| compound | symmetry | case | functional | remark | result |
|---|---|---|---|---|---|
| ReSTe | I$\bar{4}$m2 | Co$_{\mathrm{Re}}$, 1 of 8 replaced | mTASK | doubtful: the moment doesn't fit the electron count, so bands are partly filled on this k-mesh | M$_{tot}$ per cell 1.333 μB; maximum local spin moment 1.829 μB |
| magnesium selenate | Pnma | P$_{\mathrm{O}}$ (site 3 of 3), 1 of 32 replaced | DD-RSH-CAM | - | M$_{tot}$ per cell 1 μB; maximum local spin moment 0.380 μB |
| kesterite-type copper zinc tin sulphide | - | Mo$_{\mathrm{Sn}}$, 1 of 5 replaced | DFT-PBEsol | - | M$_{tot}$ per cell 1.998 μB; maximum local spin moment 1.127 μB |
| Sc2Mn2O7 | Fd-3m | Re substituting for Mn, 1 in 8 | DFT-PBEsol | - | M$_{tot}$ per cell 20.1 μB; maximum local spin moment 2.525 μB |
| Sc12FeAl3 | P4/mmm | Mn substituting for Sc (site 2 of 5), 1 in 24 | DFT-r2SCAN | doubtful | M$_{tot}$ per cell 0.090 μB |
| chalcopyrite CuAlS2 | I-42d | Pt substituting for Al, 1 in 8 | DFT-r2SCAN | doubtful: the moment doesn't fit the electron count, so bands are partly filled on this k-mesh | M$_{tot}$ per cell 1.667 μB; maximum local spin moment 0.510 μB |
| Cs$_2$Sr$_2$AsBi | P4mm, no. 99 | Sn on the Bi site (SnBi), 1 out of 4 | DFT-r2SCAN | - | M$_{tot}$ per cell 1 μB; maximum local spin moment 0.439 μB |
| Cu2AlBS4 | I-4 | Zn substituting for Al, 1 in 4 | DFT (LDA) | doubtful | M$_{tot}$ per cell 0.348 μB; maximum local spin moment 0.027 μB |
| HfO$_{7}$Si$_{2}$V | C2 | neutral He$_{\mathrm{i}}$, supercell of 33 atoms | PBEsol+U | - | M$_{tot}$ per cell 9.001 μB; maximum local spin moment 2.707 μB |
| CrF$_{4}$Sr | I4/mcm | neutral V$_{\mathrm{F}}$, supercell of 24 atoms | DFT-PBEsol | - | M$_{tot}$ per cell 17 μB; maximum local spin moment 3.429 μB |
| CrLaP$_2$O$_8$ | P$\bar{3}$, no. 147 | Si on the P site (SiP), 1 out of 6 | WC | - | M$_{tot}$ per cell 8 μB; maximum local spin moment 2.478 μB |
| tetragonal zircon bismuth vanadium tetraoxide | - | Er$_{\mathrm{Bi}}$, 1 of 6 replaced | DFT-PBEsol | - | M$_{tot}$ per cell 3 μB; maximum local spin moment 2.867 μB |